crystal  system  method  remark  quadrupole coupling C_Q of ¹⁷O [MHz]  field-gradient asymmetry η
low-density a-InGaZnO<sub>4</sub> (ρ = 5.24 g/cm³)  O atom (bonded to 1 Ga and 2 Zn; 3.43 Å from the defect) at interstitial H (charge -1; as a hydroxyl; nearest metals Ga at 2.5 Å, Zn at 2.5 Å, In at 2.7 Å, Zn at 3.0 Å and In at 3.1 Å)  DFT-r2SCAN  such values missed their lab check; a learned potential made the glass; it may ionize in a larger cell; metals trap two of the electrons, and in HSE06 such forms are almost never as stable as charge +1; includes a lasting rearrangement of the glass  5.08  0.55